Computed values

SiO2 (amorphous, surface OH: 4.1 nm⁻²), band of the bend of OH bonded to Si (mixed with the motion of the slab's own bonds; antisymmetric Si-O stretch of OH bonded to Si; the 2nd highest in wavenumber of 4 such; 2 modes per cell), 1.5 nm² cell by HSE06-D3(BJ) (remark: not checked against measurements; one small patch, and a learned potential made the glass) → per-cell infrared absorption intensity for light polarized normal to the surface 6.0 km/mol
3C-SiC (space group F-43m), interstitial Mo by G0W0@r²SCAN + r²SCAN relaxation energies (remark: a lower state may be missing; less sure for a partly filled d or f shell; not converged with the cell's size; not checked against measurements) → (2+/+) CTL above the VBM 1.08 eV, (+/0) CTL above the VBM 1.86 eV
one Mo atom on free-standing monolayer h-BN with a six-atom hole (one ring) whose 6 rim atoms each carry one H by RPBE on r²SCAN+rVV10 geometries (remark: not checked against measurements; the top is a crossing of two electronic states; a trap on the path costs more to leave; assumes that the spin changes freely) → trans-sheet penetration energy barrier measured from the as-landed position 0.60 eV
amorphous Ga-Zn oxide (Ga:Zn = 5:1), O atom (bonded to 2 Ga and 1 Zn; 2.98 Å from the defect) at interstitial H (charge +1; as a hydroxyl; nearest metals Ga at 2.4 Å, Zn at 2.4 Å, Ga at 2.6 Å, Ga at 3.1 Å and Ga at 3.2 Å) by DFT (r2SCAN) (remark: such values missed their lab check; a learned potential made the glass; the sign means little, as η is near 1) → C_Q(¹⁷O) -5.01 MHz, quadrupolar asymmetry 0.94
Hf(OEt)4 adsorbed on Ru(0001), with a quarter layer of O in hcp hollows (2×2), coverage 0.57 per nm², intact by vdW-DF2 (remark: not checked against measurements; counts from the monomer, though the vapour can be largely dimers) → energy of adsorption, negative when adsorption is favorable -2.01 eV
gas-phase dissociation WCp2⁻ → WCp⁻ + Cp by ωB97M-V//ωB97X-D3(BJ) (remark: not checked against measurements; a ground state's spin is unsure) → E_diss at 0 K 5.60 eV
gaseous HfCl3(OH), name: trichloro(hydroxo)hafnium by ωB97M-V//ωB97X-D3(BJ) (remark: not checked against measurements) → first vertical ionization energy 11.66 eV, adiabatic ionization energy (AIE) 11.06 eV, EA_adiab 0.66 eV, vertical detachment energy (VDE) of the anion 2.14 eV
a-InGaZnO4 (low density, 4.75 g/cc), In atom (neighbours O at 2.09, 2.11, 2.14, 2.14 and 2.29 Å; nearest metal Ga at 3.08 Å; 3.02 Å from the defect) at an O vacancy (charge +1; the missing O was bonded to 1 Ga and 2 Zn; nearest metals Ga at 1.8 Å, Zn at 2.6 Å, Zn at 2.8 Å, In at 3.0 Å and Ga at 3.7 Å) by HSE06 on r²SCAN geometries (remark: a learned potential made the glass; this form is never the stable one in HSE06) → s-orbital spin population in the atom's PAW sphere -0.001 electrons, p-orbital spin population in the atom's PAW sphere -0.001 electrons, d spin density integrated over the atom's PAW sphere 0.001 electrons
Si-terminated (112) slab of tetragonal MoSi2 with Ta substituted at one Si site 0.5 Å below the surface by rev-vdW-DF2 (remark: this method missed its lab check on pure metals) → Ta_Si defect formation energy with chemical potentials from solid Ta and solid Si 1.30 eV, seg. energy (ref. like site at depth 4.4 Å, negative favors this site) -0.27 eV
gas-phase dissociative electron attachment e⁻ + Sn(NHMe)4 → Sn(NHMe)3 + NHMe⁻ by r²SCAN-D4//ωB97X-D3(BJ) (remark: not checked against measurements) → thermodynamic threshold energy at 0 K 2.02 eV
the gas-phase reaction Mo(OMe)5 → MoH(OMe)4 + HCHO by ωB97M-V//PBE0-D3(BJ) (remark: not checked against measurements) → enthalpy of reaction at 298 K 189.9 kJ mol⁻¹, reaction Gibbs free energy at 298 K and 1 bar 141 kJ mol⁻¹, reaction Gibbs free energy at 500 K and 1 bar 106 kJ mol⁻¹, reaction Gibbs free energy at 700 K and 1 bar 73 kJ mol⁻¹
gas-phase reaction BBr3 + NH3 → BBr2(NH2) + HBr by PBE0-D3(BJ) → magnitude of the imaginary frequency at the transition state 616 1/cm, breaking N-H bond length in the transition state 1.189 Å, breaking B-Br bond length in the transition state 2.910 Å, RTS(Br-H) for bond formation 1.795 Å, RTS(B-N) for bond formation 1.502 Å
P substituting for one Nb atom at a depth of 4.1 Å in Si-terminated NbSi2(10-12), P relaxes off the site by RPBE on rescaled rev-vdW-DF2 geometries (remark: the same calculation in rev-vdW-DF2 missed its lab check on pure metals; metastable, as a structure with a displaced host atom lies lower) → formation energy of substitutional P at the Nb site relative to PH3(g) − 3/2 H2(g) and Nb(s) 3.97 eV
hexagonal cadmium sulfide, interstitial F by r²SCAN+rVV10 with HSE06 band edges (remark: a lower state may be missing) → upper limit of the stable charge-state range 1 e, q_min (lowest stable charge state) -1 e
non-crystalline MoO3 bearing 4.1 surface OH per nm² as a stand-in for the native oxide of Mo metal in comparison with non-crystalline SiO2 bearing 4.1 surface OH per nm², initial uptake of bis(2,4-dimethylpentadienyl)ruthenium with no inhibitor, precursor at 10 Pa by transition-state theory on r²SCAN+rVV10 (no better than guessing on published processes) (remark: this method missed its lab check on sticking probabilities; first steps on ideal surfaces, not a film's selectivity; one patch of a glass that a learned potential made; the slab has a lower form; this approach missed its lab check on selectivity; uptake on SiO2 is rough; uptake on oxidised Mo is rough) → log10 of the uptake rate on oxidised Mo over that on SiO2 at 250 °C -1.8, log10 of the uptake rate on oxidised Mo over that on SiO2 at 350 °C -2.2
single Mn atom adsorbed on monolayer MoS2, unreacted with the surface by HSE06+D3(BJ)//r²SCAN+rVV10 (remark: the same calculation in r2SCAN+rVV10 missed its lab check) → adatom adsorption energy vs. free atom, sign chosen so that positive means bound 0.93 eV
HfO2(001) (monoclinic phase, bare surface), etch step Br2(g) → Br (on 1 Hf and 1 O) + Br (on 2 Hf) (Br2 breaking its Br-Br bond), 1.06 nm² cell by r²SCAN+rVV10 (remark: the saddle covers only a later part of the step; the surface is metastable, as it has a lower form) → Br-Br distance at the transition state, a bond that the reaction breaks 3.44 Å, lower bound on the magnitude of the transition-state imaginary frequency 57 1/cm
monoclinic (P21/c) ZrO2 with Sb on 12.5% of the cation sites and compensating vacancies on 3.12% of the O sites, stress-free, one quasi-random Zr28Sb4O62 cell by DFT (r2SCAN) → mean strain-clamped static permittivity, electronic plus ionic 23.4, lowest principal clamped static permittivity ε^S 19.1, intermediate principal clamped static permittivity ε^S 23.7, highest principal static relative permittivity at constant strain 27.4
freestanding (100)-oriented ZrO2 thin film 6 cation layers thick, cut from the ferroelectric orthorhombic Pca2_1 phase, polar axis c, with 1 NH3 taken up on each face per 26 Å² cell by one-shot HSE06 on r²SCAN+rVV10 orbitals and geometries (remark: not checked against measurements; sensitive to the arrangement of H; the k-mesh can miss a band edge) → bulk-referenced electron affinity (average of the two surfaces) 1.83 eV
reaction MoHCp(CO)3* + O* → MoH(CO)3* + cyclo[CH(O)CHCHCHCH]* on Mo(110) by rev-vdW-DF2 (remark: this method puts whole depositions too far uphill) → ΔrE for separately adsorbed species 1.44 eV
gaseous IrOF3, name: trifluorooxoiridium by ωB97M-V//ωB97X-D3(BJ) (remark: not checked against measurements; a ground state's spin is unsure; spin-contaminated) → vertical detachment energy (VDE) of the anion 4.72 eV
bare wurtzite ZnO(10-10), ordered monolayer of the phosphonic acid C7H9O3P (R-PO(OH)2 → RPO3H* + H*, R = benzyl, H* on a surface anion) by rev-vdW-DF2 (remark: not checked against measurements; a small difference, which magnifies errors; at one density or more, protons moved, so the layer isn't quite the equation's product) → energy change per molecule added on taking the packing density from 2.39 to 2.98 per nm² (negative if energy is released) -2.7 eV, energy change per molecule added on taking the packing density from 2.98 to 3.98 per nm² (negative if energy is released) -2.1 eV
one Na atom on free-standing monolayer 1H-MoSe2 with a vacancy of one Mo and three of its Se neighbours (cut from the upper face), at the transition state for passing through by r²SCAN+rVV10 → distortion energy of the sheet 1.22 eV
gas-phase dissociative ionization e⁻ + BH2(vinyl) → BH(vinyl)⁺ + H + 2 e⁻ by ωB97M-V//ωB97X-D3(BJ) (remark: not checked against measurements) → thermodynamic threshold energy at 0 K 11.26 eV
cleavage of adsorbed RhO(hfac) into surface-bound RhO and hexafluoroacetylacetonate fragments on Rh(211), hfac: hexafluoroacetylacetonate by harmonic transition-state theory on RPBE//rev-vdW-DF2 (remark: the barrier may be too low, as DFT didn't follow the whole path; the saddle is mainly another motion than the bond's breaking) → log10(kf/s⁻¹) at 200 °C 11.2, log10(kf/s⁻¹) at 300 °C 11.6, log10(kf/s⁻¹) at 400 °C 11.9, log10 of the reverse rate coefficient in s⁻¹ per surface site at 300 °C, for unit coverages of the reacting species 11.7
Cp adsorbed on Si-terminated PtSi(011) (axes b < a < c) by rev-vdW-DF2 (remark: this method missed its lab check) → formation energy relative to CH4(g) and H2(g) 4.78 eV
aluminum (Al) (space group No. 225), (111) cleavage through a layer of substitutional Mn on Al sites, 3.63 Mn per nm² or 1 per 4 primitive cells of the plane, neutral cell, cut between atomic planes 2.30 Å apart by PBEsol on rescaled r²SCAN geometries (remark: not checked against measurements) → relaxed work of separation W_sep (both surfaces combined) 2.15 J m-2
gallium-doped ZrO2 in the polar Pca2_1 phase, Ga on 6.25% of cation sites with compensating V_O on 1.56% of O sites, stress-free, one quasi-random Zr30Ga2O63 cell, single domain, axis 1 the long one and 3 along the polarization as counted from fluorite by DFT (LDA) (remark: not checked against measurements) → e33 -1.40 C/m², e31 -0.41 C/m², e32 -1.72 C/m², e15 -0.09 C/m², e24 1.10 C/m²
TiN(111), with a full layer of O in the places of the next N, and H on one O in three, tricarbonyl(trimethylenemethane)ruthenium adsorbed on a full inhibitor layer of trimethoxy(propyl)silane (bound by Si(nPr)(OMe)3 + H* → SiC5H13O2* + CH4O; 1.8 per nm²), less one molecule per cell,, 1.62 nm² cell, gas at 10 Pa by transition-state theory on r²SCAN+rVV10 (remark: not checked against measurements; with estimated vibrations) → log10 of the fractional coverage of physisorbed or chemisorbed intact molecules in equilibrium with the gas at 250 °C, not counting reactions -6.5
the gas-phase dissociative electron attachment e⁻ + NHSiMe3 → SiMe3 + NH⁻, parent molecule: trimethylsilylaminyl radical by CCSD(T)//ωB97X-D3(BJ) (remark: not checked against measurements) → thermodynamic threshold energy at 0 K 3.59 eV
gaseous BF3(thf), name: trifluoro(tetrahydrofuran)boron by r²SCAN-D4//ωB97X-D3(BJ) (remark: not checked against measurements) → first vertical ionization energy 11.01 eV, adiabatic ionisation energy (cation relaxes to weakly associated fragments) 9.49 eV
scandium monosilicide (ScSi) (space group No. 63), Si_Sc–V_Sc defect complex by DFT (r2SCAN) (remark: not checked against measurements; its lowest form is 2 × Sc vacancy plus Si interstitial; a lower path may exist) → migration volume ΔVm along [010] 4.5 Å^3, harmonic transition state theory (hTST) attempt frequency for jumps along b 27 THz, unstable-mode frequency (magnitude) at the saddle point for diffusion along the b axis 4.1 THz